DFT results

bare C54-phase TiSi2(001), HfCl4 adsorbed on a full inhibitor layer of (dimethylamino)trimethylsilane (bound by SiMe3(NMe2) → SiC3H9* + C2H6N*; 1.3 per nm²), supercell area of 1.57 nm²
functional: rev-vdW-DF2//r²SCAN+rVV10
remark: not checked against measurements; it binds more strongly between the inhibitors; the slab has a lower form
molecular adsorption energy (negative if bound): -0.56 eV

bare Ru(0001), MoO2Cl2 adsorbed on a full inhibitor layer of acetic acid (bound by AcOH → C2H3O2* + ½ H2; 7.6 per nm²), 1.57 nm² cell
functional: r²SCAN+rVV10
remark: not checked against measurements; the adsorbed precursor is ionized, so this holds only at about one per cell
molecular adsorption energy (negative if bound): -0.72 eV

bare (111) face of copper, Co(CO)3(NO) adsorbed, supercell area of 0.88 nm²
functional: r²SCAN+rVV10
molecular adsorption energy (negative if bound): -1.11 eV

TiN(100) (clean surface), tetrakis(dimethylamido)zirconium adsorbed on a full inhibitor layer of bis(dimethylamino)dimethylsilane (bound by SiMe2(NMe2)2 → SiC4H12N* + C2H6N*; 1.1 per nm²), supercell area of 1.78 nm²
functional: r²SCAN+rVV10
remark: not checked against measurements
molecular adsorption energy (negative if bound): -0.87 eV

amorphous SiO2 with 4.1 OH per nm², tetrakis(dimethylamido)hafnium adsorbed on a full inhibitor layer of dichlorodimethylsilane (bound by SiMe2Cl2 + H* → SiC2H6Cl* + HCl; 2.8 per nm²), less one molecule per cell,, 1.45 nm² cell
functional: ωB97M-V//r²SCAN+rVV10
remark: not checked against measurements; one patch of a glass that a learned potential made; the slab has a lower form
molecular adsorption energy (negative if bound): -0.91 eV

non-crystalline Al2O3 with 7.2 surface OH groups per square nanometer, bis(ethylbenzene)molybdenum adsorbed on a full inhibitor layer of (dimethylamino)trimethylsilane (bound by SiMe3(NMe2) + H* → SiC3H9* + C2H7N; 2.7 per nm²), supercell area of 1.11 nm²
functional: rev-vdW-DF2//r²SCAN+rVV10
remark: not checked against measurements; crowded by its periodic images; one patch of a glass that a learned potential made; the slab has a lower form
molecular adsorption energy (negative if bound): -0.76 eV

hydroxylated monoclinic ZrO2(-111), with 4.5 bridging OH per nm², MoO2Cl2 adsorbed on a full inhibitor layer of (dimethylamino)trimethylsilane (bound by SiMe3(NMe2) + H* → SiC3H9* + C2H7N; 3.0 per nm²), 1.33 nm² cell
functional: r²SCAN+rVV10
remark: not checked against measurements
molecular adsorption energy (negative if bound): -0.29 eV

1 ML H(fcc)/Co(0001), HfCl4 adsorbed, supercell area of 0.84 nm²
functional: RPBE//r²SCAN+rVV10
remark: not checked against measurements
molecular adsorption energy (negative if bound): 0.27 eV

non-crystalline HfO2 with 6.7 surface OH groups per square nanometer, tetrakis(dimethylamido)hafnium adsorbed on a full inhibitor layer of benzenethiol (bound by PhSH + OH* → C6H5S* + H2O; 4.2 per nm²), less one molecule per cell,, supercell area of 1.19 nm²
functional: rev-vdW-DF2//r²SCAN+rVV10
remark: not checked against measurements; one patch of a glass that a learned potential made
molecular adsorption energy (negative if bound): -0.73 eV

bare (110) face of tungsten, H2O adsorbed on a full inhibitor layer of chlorotrimethylsilane (bound by SiMe3Cl → SiC3H9* + Cl*; 2.0 per nm²), supercell area of 1.48 nm²
functional: optB88-vdW//r²SCAN+rVV10
remark: r2SCAN+rVV10 missed its lab check on layers' densities and losses; includes a rearrangement of the surface
molecular adsorption energy (negative if bound): -0.55 eV

amorphous Si3N4 surface with 4.3 NH2 nm⁻² and 4.3 NH nm⁻², bis(2,4-dimethylpentadienyl)ruthenium adsorbed on a full inhibitor layer of acetylacetone (enol) (bound by Hacac + NH2* → C5H7O2* + NH3; 3.4 per nm²), less one molecule per cell,, supercell area of 1.16 nm²
functional: HSE06-D3(BJ)//r²SCAN+rVV10
remark: not checked against measurements; one patch of a glass that a learned potential made; the slab has a lower form
molecular adsorption energy (negative if bound): -0.81 eV

amorphous InGaZnO4 with 6.9 OH per nm², tetrakis(dimethylamido)hafnium adsorbed on a full inhibitor layer of butanethiol (bound by BuSH + OH* → C4H9S* + H2O; 5.2 per nm²), 1.16 nm² cell
functional: HSE06-D3(BJ)//r²SCAN+rVV10
remark: not checked against measurements; one patch of a glass that a learned potential made; the slab has a lower form
molecular adsorption energy (negative if bound): -0.73 eV

amorphous MoO3 with 4.1 OH per nm² (a model of molybdenum's native oxide), RuO4 adsorbed, 1.46 nm² cell
functional: optB88-vdW//r²SCAN+rVV10
remark: not checked against measurements; one patch of a glass that a learned potential made
molecular adsorption energy (negative if bound): -0.54 eV

bare Ge(100), with buckled dimers (p(2×2)), SiHCl3 adsorbed, 1.28 nm² cell
functional: r²SCAN+rVV10
molecular adsorption energy (negative if bound): -0.48 eV

amorphous WO3 with 4.1 OH per nm² (a model of tungsten's native oxide), carrying the product of O-H* + Ru(EtCp)2 → O-Ru(EtCp)* + EtCpH, H2 adsorbed, supercell area of 1.46 nm²
functional: r²SCAN+rVV10
remark: not checked against measurements; one patch of a glass that a learned potential made
molecular adsorption energy (negative if bound): -0.44 eV

bare RuO2(110), H2 adsorbed, 1.18 nm² cell
functional: optB88-vdW//r²SCAN+rVV10
remark: not checked against measurements; its electronic state is in doubt; r2SCAN+rVV10's magnetism here may be an artefact
molecular adsorption energy (negative if bound): -0.48 eV